Q: What does r2SCAN molecular dynamics give for one impact of a neutral 15 eV Ar atom on rearranged configuration of F- and NH-bearing amorphous Si3N4 (incidence normal to the surface, impact site 0.1 Å from the uppermost Si atom, passing 0.69 Å from F sitting 0.6 Å above the top and 0.10 Å from Si sitting 0.8 Å below the top, target at 0 K) (remark: one trajectory, not a mean; a learned potential made the glass)?
A: The largest depth attained by Ar along the inward normal from the uppermost host atom (negative above it) is -0.80 angstrom, the projectile–F d_min over the whole run is 1.74 angstrom, the projectile–N d_min over the whole run is 2.21 angstrom, the projectile–Si d_min over the whole run is 2.46 angstrom, the peak recoil kinetic energy of any single Si atom in the slab is 1.73 eV and the peak recoil kinetic energy of any single N atom in the slab is 0.74 eV.

Task: estimate the r2SCAN molecular dynamics result for one impact of a neutral 50 eV Ar atom on low-cristobalite SiO2(101) carrying 4.9 non-geminal silanols per nm², with 2.5 HF per nm² added (perpendicular impact, aimed 1.30 Å laterally from an O atom lying 1.1 Å beneath the top and 0.26 Å from a Si atom 2.1 Å beneath the top, 0 K slab) (remark: one trajectory, not a mean).
Answer: largest depth attained by Ar along the inward normal from the uppermost host atom (negative above it) 1.08 angstrom, projectile–F d_min over the whole run 3.03 angstrom, projectile–H d_min over the whole run 2.21 angstrom, projectile–O d_min over the whole run 1.67 angstrom, projectile–Si d_min over the whole run 1.42 angstrom and peak recoil kinetic energy of any single Si atom in the slab 10.92 eV

Task: estimate the r2SCAN molecular dynamics result for one impact of a neutral 25 eV Ar atom on clean Si(100) surface with the p(2×2) buckled-dimer reconstruction (incident at 75° from the normal, on a line that passes 0.90 Å from Si at the top and 1.96 Å from Si 0.7 Å below the top, slab at 0 K) (remark: one trajectory, not a mean).
Answer: largest depth attained by Ar along the inward normal from the uppermost host atom (negative above it) -1.54 angstrom, projectile–Si d_min over the whole run 1.85 angstrom and peak recoil kinetic energy of any single Si atom in the slab 2.56 eV

Task: estimate the r2SCAN molecular dynamics result for one impact of a neutral 15 eV Ar atom on freestanding graphene (normal incidence, impact parameters 1.10 Å and 1.11 Å to two topmost C atoms, T = 0 K) (remark: one trajectory, not a mean).
Answer: largest depth attained by Ar along the inward normal from the uppermost host atom (negative above it) -1.20 angstrom, projectile–C d_min over the whole run 2.00 angstrom and peak recoil kinetic energy of any single C atom in the slab 1.60 eV

Task: estimate the r2SCAN molecular dynamics result for one impact of a neutral 50 eV Ar atom on clean monoclinic HfO2(-111) surface (incident 30° off normal, on a line 0.55 Å from Hf 1.2 Å below the top and 1.68 Å from O 0.6 Å below the top, slab at 0 K) (remark: one trajectory, not a mean).
Answer: largest depth attained by Ar along the inward normal from the uppermost host atom (negative above it) -0.03 angstrom, projectile–Hf d_min over the whole run 1.41 angstrom, projectile–O d_min over the whole run 1.86 angstrom, peak recoil kinetic energy of any single O atom in the slab 2.23 eV and peak recoil kinetic energy of any single Hf atom in the slab 19.18 eV